Compound & Case & Functional & Remark & Reacting Zr-N distance at the transition state [Å] & Reacting Zr-Cu distance at the transition state [Å] & Reacting N-Cu distance at the transition state [Å] \\
\hline
clean (111) surface of copper & reaction Zr(NMe2)4 → Zr(NMe2)3* + NMe2* (Zr(NMe2)4 = tetrakis(dimethylamido)zirconium) at a full inhibitor layer of acetylacetone (enol) (bound by Hacac → C5H7O2* + ½ H2; 2.7 per nm²), less one molecule per cell,, 1.48 nm² cell & r2SCAN+rVV10 & the inhibitors move aside, over an unknown barrier & 3.05 & 2.86 & 1.99 \\